DFT results

optB88-vdW//rev-vdW-DF2 run on reaction Cu(hfac)2* → Cu(hfac)* + hfac* on Al-terminated θ-CuAl2(001) precovered with 10.9 H per nm², 1.83 nm² cell, hfac: hexafluoroacetylacetonate (remark: the same calculation in rev-vdW-DF2 missed its lab check on clean surfaces' barriers; the surface itself rearranges; the layer rearranges into a higher form than its reference, and a lower one may exist; it may split as it lands; the saddle has no imaginary mode on a rigid slab) finished: reaction barrier measured from the adsorbed reactant = 0.06 eV
r²SCAN run on an N vacancy near the interface of Al2SiO5 on GaN(0001), 0.8 Å into the GaN from interface 2, the N face, (000-1), of GaN against Al2SiO5, at a site bonded to 3 Ga + 1 Si (remark: one site in one model; includes a wider rearrangement of the stack; the same calculation in HSE06 missed its lab check) finished: ε(+3/+1) − E_VBM, GaN = 0.18 eV
r2SCAN ΔSCF on r2SCAN+rVV10 geometries run on OH-terminated amorphous HfO2 (6.7 OH nm⁻²), O atom (bonded to S, and to Hf of the surface) of intact adsorbed SOCl2, adsorbed at an areal density of 0.84/nm² (remark: not checked against measurements; one small patch, and a learned potential made the glass; at best metastable, as a reacted form is lower) finished: O 1s XPS chemical shift referenced to the O atom bonded to S in the free SOCl2 molecule = -1.63 eV, ΔBE_initial(O 1s) vs. O bonded to S in SOCl2(g) = -0.04 eV, O 1s BE shift due to final-state effects, referenced to O bound to S in SOCl2 vapor = -1.59 eV
PBE0-D3(BJ)/SMD//B3LYP-D4 with no outer waters run on the aqueous conversion of [Ce(C5HF6O2)(H2O)6]²⁺ (square antiprismatic, doublet, ligand bound by 2 carbonyl O) to [Ce(C5HF6O2)(H2O)5]²⁺ (pentagonal bipyramidal, doublet, ligand bound by 2 carbonyl O), balanced by liquid water; ligand, in any protonation state: hexafluoroacetylacetonate (remark: not checked against measurements) finished: standard Gibbs energy difference (products − reactants) at 25 °C = 9.0 kJ mol⁻¹
r²SCAN run on amorphous oxide of In and Zn in the atomic ratio 1:5, 13 O atoms (those within 4 Å of the defect) at an O vacancy (charge 0; the missing O was bonded to 2 In and 2 Zn; nearest metals Zn at 1.7 Å, In at 1.9 Å, In at 2.3 Å, Zn at 2.3 Å and Zn at 2.9 Å) (remark: not checked against measurements; a learned potential made the glass; it may ionize in a larger cell) finished: average initial-state O 1s core-level binding energy shift relative to the same atoms in the defect-free structure = 0.13 eV
rev-vdW-DF2 run on adsorbed Al(Me-amd)(C2H5)2 on NiAl(110) with Al/Ni termination, Me-amd: N,N'-dimethylacetamidinate (remark: this method missed its lab check on binding energies) finished: harmonic-oscillator adsorption free energy at 10 Pa, 200 °C = 0.25 eV
r2SCAN ΔSCF on HSE06 geometries run on SiO2 on (110)-oriented Si, O atom (bonded to 2 Si at 1.62 to 1.66 Å with an angle of 136°; 3.8 Å from the defect's centre; 0.2 Å into the amorphous SiO2 from the interface) at interstitial H (charge -1; 1.3 Å into the amorphous SiO2 from the interface) in a stack (remark: atoms' shifts narrowly missed their lab check; one small model of the interface) finished: ΔEB(O 1s) relative to the same atom in the defect-free system = -0.23 eV
optB88-vdW//rev-vdW-DF2 run on SiHCl3* → SiHCl2* + Cl* on the Si-terminated NbSi2(10-12) surface with 3.9 N(CH3)2/nm² preadsorbed, A = 1.53 nm² (remark: not checked against measurements; the surface itself rearranges; the layer rearranges into a higher form than its reference, and a lower one may exist) finished: energy change of the surface reaction, each species adsorbed on its own = -0.19 eV
PBE0-D3(BJ)/SMD//B3LYP-D4 run on Si–N bond cleavage in Si(NH2)3-N(CH3)SiH3 (a cluster model of SiCN) by HF together with H3O⁺ in aqueous solution, 1 M pre-complexed etchant, +3 explicit H2O, associative route (remark: this method missed its lab check; in ωB97M-V/SMD it lies below a neighboring minimum, so is no barrier from that side) finished: ΔG‡ of TS5 measured from the separated reactants (H-transfer step, 25 °C) = -121.8 kJ mol⁻¹
r²SCAN run on diamond (C), Vac_C–H_i pair, charge -2, Cs symmetry, local vibrational mode: the 2nd highest of 2, a bend or wag of H across its bond to C (remark: may depend on the cell's size and k-points) finished: KE(defect H)/KE(mode) = 0.76, fractional contribution to the mode kinetic energy from a C neighbour 1.10 Å away from the H of the defect = 0.10, angle between ⟨110⟩ and the displacement of the defect H atom = 0 degrees
r²SCAN run on regular Al-O bond in the near-interface region of Al2O3 on the cation-terminated (001) surface of In0.5Ga0.5As, 1.3 Å into the amorphous Al2O3 from interface 1, the upper cation-terminated (001) face of In0.5Ga0.5As against Al2O3, total charge 0, reaction: among the atoms of Al-O + HCl, a step that breaks In-Cl, O-Al, Al-O and O-H and forms As-In, O-H, Al-O and Al-Cl (remark: one path at one site in one model; a more direct path may be much lower; an end point may not be fully relaxed; more than one step, with one saddle converged; the path dips below its end; only H's modes are counted, with one too many at the saddle; not checked against measurements) finished: ZPE(TS) − ZPE(initial state), H isotope = -0.096 eV, zero-point energy of the transition state minus that of the reactant state, with deuterium = -0.068 eV, ΔE_ZPE,rev (H) = -0.103 eV, change in reverse barrier height due to zero-point energy, D case = -0.073 eV, zero-point energy correction to the reaction energy, with hydrogen = 0.007 eV, ΔE_ZPE (reaction, D) = 0.005 eV
HSE06 on r2SCAN geometries run on amorphous In-Zn oxide (In:Zn = 2:1), In atom (bonded to 5 O; 2.96 Å from the defect) at an O vacancy (charge 0; the missing O was bonded to 3 In and 1 Zn; nearest metals In at 2.0 Å, In at 2.1 Å, In at 2.5 Å, Zn at 2.8 Å and In at 3.0 Å) (remark: such values missed their lab check, which had only other elements; a learned potential made the glass; it may ionize in a larger cell) finished: QCC C_Q for In-115 = -223 MHz
r2SCAN+rVV10 run on a-SiO2 (4.1 OH/nm²), loss peak (mostly the bend of OH bonded to Hf and Si) in the infrared difference spectrum (after less before, reacting groups only, field normal to the surface, 20 cm-1 line width) of the step O-H* + O-HfI3* → (O)2HfI2* + HI (earlier: HfI4 binds at O-H and loses I as HI), simulation cell of 1.5 nm² (remark: not checked against measurements; one small patch, and a learned potential made the glass; the product may have lower forms) finished: IR int. loss (normalized per cell, height-matched single line) = 43 km/mol
r2SCAN ΔSCF on r2SCAN+rVV10 geometries run on hydroxylated α-Al2O3 (0001) facet with bridge-bonded OH at a surface concentration of 15.3/nm², C atom (in a molecule with no bond to the surface; bonded to 3 H and N; one of 2 alike) of intact adsorbed SiMe3(NMe2), adsorbed at an areal density of 0.73/nm² (remark: its lab check passed, but had no case like this) finished: C 1s core-level binding energy (CLBE, from the surface's pre-adsorption vacuum level, aligned to one measured peak) = 290.42 eV
HSE06 (partly with r2SCAN force constants) + T-matrix run on zincblende GeSi, Y_Si, ordered structure, charge state +1, off-center Y (remark: not checked against measurements; rough, as its electronic state depends on the k-points; the real, disordered material conducts heat much less well) finished: lowest phonon scattering resonance frequency (sharp or broad) from phase-shift analysis = 1.3 THz
LDA run on Sn-substituted ZrO2 with the tetragonal P42/nmc structure and an Sn cation fraction of 6.25%, epitaxially strained to the (001) plane of the polar phase at -2% biaxial strain, in its own lowest-energy orientation, single Zr30Sn2O64 SQS (remark: not checked against measurements) finished: shortest edge length of the pseudo-cubic unit cell = 4.914 Å, intermediate edge length of the pseudocubic cell = 5.112 Å, longest edge of the pseudocubic cell = 5.145 Å